DFT results

Compound & System & Functional & Remark & Result \\
\hline
Si3H8 adsorbed on Si-terminated NiSi2(111) & - & rev-vdW-DF2 & this method missed its lab check & adsorption energy (negative if bound) -0.53 eV; formation energy (against SiH4(g) and H2(g)) -0.37 eV \\
Si2Cl6 adsorbed on Si-terminated PtSi(011) (axes b < a < c) & - & RPBE//rev-vdW-DF2 & the same calculation in rev-vdW-DF2 missed its lab check & adsorption energy (negative if bound) 0.34 eV; formation energy (against HCl(g), SiH4(g) and H2(g)) -3.67 eV \\
adsorbed SiH$_3$(NiPr$_2$) on a bare monoclinic HfO$_2$ ($\bar{1}$11) surface & associative (non-dissociative) adsorption at 0.76 nm⁻² & rev-vdW-DF2//r²SCAN+rVV10 & not checked against measurements; at best metastable, as a reacted form is lower in r2SCAN+rVV10 & adsorption energy (negative if bound) -0.97 eV \\
MoO2Br2 adsorbed on Mo(110) precovered with 10.7 Si per nm² & 1.12 nm² cell & r²SCAN+rVV10//rev-vdW-DF2 & the same calculation in rev-vdW-DF2 missed its lab check on clean surfaces; an adsorbed state may be short-lived & adsorption energy (negative if bound) -2.89 eV \\
TiCl$_4$ adsorbed on bare wurtzite-phase ZnO(10$\bar{1}$0) & associative (non-dissociative) adsorption at 0.75 nm⁻² & RPA@PBEsol//r²SCAN+rVV10 & not checked against measurements; at best metastable, as a reacted form is lower in r2SCAN+rVV10 & adsorption energy (negative if bound) -2.90 eV \\
acetylacetone (enol) adsorbed on Ru(0001), with a full layer of H in fcc hollows & coverage 0.99 per nm², intact & rev-vdW-DF2 & not checked against measurements & adsorption energy (negative if bound) -0.55 eV \\
AlHF$_2$/W(110) adsorption system & - & RPBE//rev-vdW-DF2 & the same calculation in rev-vdW-DF2 missed its lab check & adsorption energy (negative if bound) -1.95 eV; formation energy (against Al(s), HF(g) and H2(g)) -4.03 eV \\
SiI$_4$ on amorphous Al$_2$O$_3$ with 7.2 OH/nm² & associative (non-dissociative) adsorption at 0.90 nm⁻² & rev-vdW-DF2//r²SCAN+rVV10 & not checked against measurements; one small patch, and a learned potential made the glass; the surface is metastable, as it has a lower form; at best metastable, as a reacted form is lower in r2SCAN+rVV10 & adsorption energy (negative if bound) -0.65 eV \\
Al(CH3CH(CH2)CH3)2Br adsorbed on Al-terminated Al3Ta(110) & - & rev-vdW-DF2 & this method missed its lab check; some starts fell apart, so it may be short-lived & adsorption energy (negative if bound) -1.74 eV; formation energy (against Al(s), HBr(g), CH4(g) and H2(g)) 2.26 eV \\
octafluorocyclobutane adsorbed on amorphous SiO2 with 4.1 Si-CH3 per nm² & associative (non-dissociative) adsorption at 0.69 nm⁻² & r²SCAN+rVV10 & not checked against measurements; one small patch, and a learned potential made the glass & adsorption energy (negative if bound) -0.40 eV \\
HMe-amd adsorbed on Si-terminated MnP-type RhSi(011) (axes b < a < c) & HMe-amd: N,N'-dimethylacetamidine & r²SCAN+rVV10//rev-vdW-DF2 & the same calculation in rev-vdW-DF2 missed its lab check & adsorption energy (negative if bound) -2.30 eV; formation energy (against CH4(g), NH3(g) and H2(g)) 2.85 eV \\
CH$_2$CO adsorbate on IrSi(011) with Si termination, indexed with axes b < a < c & - & RPBE//rev-vdW-DF2 & the same calculation in rev-vdW-DF2 missed its lab check & adsorption energy (negative if bound) -1.24 eV; formation energy (against CH4(g), H2O(g) and H2(g)) 2.71 eV \\
HCHO adsorbed on Si-terminated hexagonal MoSi2(10-11) & - & r²SCAN+rVV10//rev-vdW-DF2 & the same calculation in rev-vdW-DF2 missed its lab check & adsorption energy (negative if bound) -2.20 eV; formation energy (against CH4(g), H2O(g) and H2(g)) 0.41 eV \\
TiCl$_4$ on clean Co(0001) & associative (non-dissociative) adsorption at 1.19 nm⁻² & rev-vdW-DF2 & the same calculation in r2SCAN+rVV10 missed its lab check & adsorption energy (negative if bound) -2.40 eV \\
adsorbed CH$_3$CHCH$_2$ on Al/Sc-terminated Al$_3$Sc(111) & - & optB88-vdW//rev-vdW-DF2 & the same calculation in rev-vdW-DF2 missed its lab check & adsorption energy (negative if bound) -0.86 eV; formation energy (against CH4(g) and H2(g)) 1.94 eV \\
Si$_2$Cl$_6$ on bare beta-Ga$_2$O$_3$(010) & associative (non-dissociative) adsorption at 0.73 nm⁻² & rev-vdW-DF2//r²SCAN+rVV10 & not checked against measurements; partly dissociated, with a bond stretched by over 18%; the surface is metastable, as it has a lower form; at best metastable, as a reacted form is lower in r2SCAN+rVV10 & adsorption energy (negative if bound) -2.56 eV \\
HfF$_4$ on C(100)-(2×1):H with one H per dimer carbon & associative (non-dissociative) adsorption at 0.99 nm⁻² & RPBE-D3//r²SCAN+rVV10 & not checked against measurements & adsorption energy (negative if bound) -0.28 eV \\
Ru(EtCp)2 adsorbed on amorphous InGaZnO4 with 6.9 OH per nm² & associative (non-dissociative) adsorption at 0.86 nm⁻² & HSE06-D3//r²SCAN+rVV10 & not checked against measurements; one small patch, and a learned potential made the glass; the surface is metastable, as it has a lower form & adsorption energy (negative if bound) -1.38 eV \\
H$_2$ adsorption on Ge(100)-2×1 with a single H on each atom of every dimer & associative (non-dissociative) adsorption at 0.78 nm⁻² & r²SCAN+rVV10 & not checked against measurements & adsorption energy (negative if bound) -0.05 eV \\
OH adsorbed on Ir(111), with a quarter layer of O in fcc hollows (2×2) & coverage 0.98 per nm², intact & vdW-DF2 & not checked against measurements & adsorption energy (negative if bound) -2.53 eV \\
IrI3 adsorbed on Al/Ir-terminated IrAl(110) & - & r²SCAN+rVV10//rev-vdW-DF2 & the same calculation in rev-vdW-DF2 missed its lab check; some starts fell apart, so it may be short-lived & adsorption energy (negative if bound) -6.32 eV; formation energy (against Ir(s), HI(g) and H2(g)) -4.34 eV \\
Hf(NEtMe)4 adsorbed on Si(111), with one CH3 on each top Si atom & associative (non-dissociative) adsorption at 0.65 nm⁻² & ωB97M-V//r²SCAN+rVV10 & not checked against measurements & adsorption energy (negative if bound) -0.74 eV \\
H$_2$S adsorbate on the W-terminated face of bare WC(0001) & associative (non-dissociative) adsorption at 1.14 nm⁻² & rev-vdW-DF2 & the same calculation in r2SCAN+rVV10 missed its lab check; at best metastable, as a reacted form is lower in r2SCAN+rVV10 & adsorption energy (negative if bound) -1.18 eV \\
Ti(OMe)4 adsorbed on bare RuAl(110) & coverage 1.00 per nm², intact & r²SCAN+rVV10 & this method missed its lab check; counts from the monomer, though the vapour can be largely dimers & adsorption energy (negative if bound) -2.76 eV \\
SiH$_3$OH on the Si-terminated (110) surface of Mo$_5$Si$_3$ & - & RPBE//rev-vdW-DF2 & the same calculation in rev-vdW-DF2 missed its lab check & adsorption energy (negative if bound) -0.68 eV; formation energy (against H2O(g), SiH4(g) and H2(g)) -1.18 eV \\
pyridine adsorbed on a free monolayer of WSe2 & associative (non-dissociative) adsorption at 0.66 nm⁻² & RPBE-D3//r²SCAN+rVV10 & not checked against measurements & adsorption energy (negative if bound) -0.53 eV \\
HF/Pt(111) adsorption system & - & RPBE//rev-vdW-DF2 & the same calculation in rev-vdW-DF2 missed its lab check & adsorption energy (negative if bound) -0.03 eV \\
AlCl3 on GaN(10-10) with NH2 on all top Ga sites and H on all top N sites, one per site & non-dissociative adsorption, θ = 1.01 nm⁻² & ωB97M-V//r²SCAN+rVV10 & not checked against measurements; counts from the monomer, though the vapour can be largely dimers & adsorption energy (negative if bound) -2.84 eV \\
HiPr-amd adsorbed on Al/Ni-terminated NiAl(110) & HiPr-amd: N,N'-diisopropylacetamidine & RPBE//rev-vdW-DF2 & the same calculation in rev-vdW-DF2 missed its lab check & adsorption energy (negative if bound) -0.05 eV; formation energy (against CH4(g), NH3(g) and H2(g)) 8.20 eV \\
SiMe3(NHSiMe3) adsorbed on 4H-SiC(0001), with one OH on each top Si atom & associative (non-dissociative) adsorption at 0.56 nm⁻² & r²SCAN+rVV10 & not checked against measurements; an idealized termination & adsorption energy (negative if bound) -0.57 eV \\
trimethyl(pyrrolidino)silane adsorbed on bare θ-TaN(0001), ending in Ta & associative (non-dissociative) adsorption at 1.12 nm⁻² & r²SCAN+rVV10 & this method missed its lab check; the surface is metastable, as it has a lower form; at best metastable, as a reacted form is lower in r2SCAN+rVV10 & adsorption energy (negative if bound) -1.28 eV \\
O adatom on hydroxylated monoclinic ZrO$_2$(001) with 7.5 bridging OH per nm² & adsorbate density 0.93 nm^-2 & rev-vdW-DF2//r²SCAN+rVV10 & not checked against measurements; a bond of the surface opens & adsorption energy (negative if bound) -2.63 eV; adsorption energy (against half a free O2 molecule) 0.45 eV \\